Relaxed structures from a DFT study of the reaction AlCl3* → AlCl2* + Cl* on Al-terminated γ-TiAl(110) precovered with 19.0 Ti per nm²

They can include metastable forms and reference structures, such as a clean host or a free molecule. Learned potentials proposed many of the starting structures, and made any amorphous part.

A slab (Al48Ti62), relaxed in rev-vdW-DF2 with the first 48 atoms held:
110
Lattice="12.1905 0 0 -4.0635 11.2331 0 0 0 27.5" pbc="T T F"
Al 0 1.404 6
Al 4.064 1.404 6
Al 8.127 1.404 6
Al 0 4.212 6
Al 4.064 4.212 6
Al 8.127 4.212 6
Al 0 7.021 6
Al 4.064 7.021 6
Al 8.127 7.021 6
Al 0 9.829 6
Al 4.064 9.829 6
Al 8.127 9.829 6
Ti 2.032 0 7.404
Ti 6.095 0 7.404
Ti 10.159 0 7.404
Ti 2.032 2.808 7.404
Ti 6.095 2.808 7.404
Ti 10.159 2.808 7.404
Ti -2.032 5.617 7.404
Ti 2.032 5.617 7.404
Ti 6.095 5.617 7.404
Ti -2.032 8.425 7.404
Ti 2.032 8.425 7.404
Ti 6.095 8.425 7.404
Al 0 1.404 8.808
Al 4.064 1.404 8.808
Al 8.127 1.404 8.808
Al 0 4.212 8.808
Al 4.064 4.212 8.808
Al 8.127 4.212 8.808
Al 0 7.021 8.808
Al 4.064 7.021 8.808
Al 8.127 7.021 8.808
Al 0 9.829 8.808
Al 4.064 9.829 8.808
Al 8.127 9.829 8.808
Ti 2.032 0 10.212
Ti 6.095 0 10.212
Ti 10.159 0 10.212
Ti 2.032 2.808 10.212
Ti 6.095 2.808 10.212
Ti 10.159 2.808 10.212
Ti -2.032 5.617 10.212
Ti 2.032 5.617 10.212
Ti 6.095 5.617 10.212
Ti -2.032 8.425 10.212
Ti 2.032 8.425 10.212
Ti 6.095 8.425 10.212
Al 0 1.404 11.629
Al 4.061 1.428 11.602
Al 8.13 1.38 11.602
Al 0.003 4.19 11.632
Al 4.061 4.235 11.632
Al 8.127 4.212 11.582
Al 0.003 6.997 11.602
Al 4.064 7.021 11.629
Al 8.125 7.045 11.602
Al 0 9.829 11.582
Al 4.066 9.807 11.632
Al 8.125 9.851 11.632
Ti 6.12 2.838 12.926
Ti 10.134 5.587 12.926
Ti -2.006 8.454 12.926
Ti 2.007 11.204 12.926
Ti 2.049 0.056 13.001
Ti 10.142 2.752 13.001
Ti 6.113 5.673 13.001
Ti 2.015 8.369 13.001
Ti 6.086 8.438 13.05
Ti 2.023 2.821 13.05
Ti 2.041 5.604 13.05
Ti 6.104 11.22 13.05
Al 8.127 4.212 14.343
Al 0 9.829 14.344
Al 8.017 1.334 14.362
Al 4.173 1.475 14.363
Al -0.073 4.097 14.442
Al 4.138 4.328 14.442
Al -0.109 6.95 14.363
Al 8.237 7.091 14.362
Al 3.989 9.714 14.442
Al 8.202 9.944 14.441
Al 0 1.404 15.182
Al 4.064 7.021 15.179
Ti 6.135 2.89 15.735
Ti 10.12 5.536 15.735
Ti -1.992 8.505 15.735
Ti 1.993 11.152 15.734
Ti 2.355 0.102 15.778
Ti 9.836 2.707 15.777
Ti 6.419 5.72 15.775
Ti 1.71 8.322 15.775
Ti 2.347 2.889 15.861
Ti 1.718 5.536 15.859
Ti 6.411 8.506 15.859
Ti 5.78 11.153 15.861
Ti 7.847 1.342 17.239
Ti 4.343 1.467 17.239
Ti -0.262 3.854 17.232
Ti 4.332 4.571 17.232
Ti -0.278 6.958 17.239
Ti 8.406 7.085 17.238
Ti 3.798 9.474 17.232
Ti 8.387 10.184 17.232
Ti 8.126 4.213 17.28
Ti 0.002 9.829 17.279
Ti 10.903 1.324 17.754
Ti 1.281 1.482 17.754
Ti 2.783 6.939 17.751
Ti 5.351 7.105 17.753
